Simulation summary

1. trigonal Pb₂CdS₂Se (P3̄m1): PET-OMAD-S (machine-learned potential) frequency of the lowest Γ-point optical mode (negative values denote imaginary frequencies) 48.61 1/cm
2. HgZn3STe3 (P3m1), +0.8% biaxial strain in the (10-10) plane: MACE-MPA-0 (machine-learned potential) frequency of the lowest Γ-point optical mode (negative values denote imaginary frequencies) 25.11 1/cm